PBEsol ΔSCF on r²SCAN+rVV10 geometries run on bare W(110) surface, surface W atom (bonded to H and 10 W, and to C of the adsorbate; level with the adsorbate-free surface's top heavy atom; one of 3 alike) beside intact adsorbed (2,4-dimethylpentadienyl)(ethylcyclopentadienyl)ruthenium, adsorbate coverage of 0.88 per nm² (remark: its lab check passed, but had no case like this; partly dissociated, with a bond stretched by over 18%) finished: core-level W 4f7/2 binding energy (from the Fermi level, calibrated to one measured line) = 31.24 eV, core-level W 4f7/2 binding-energy shift (relative to the substrate's own line) = -0.16 eV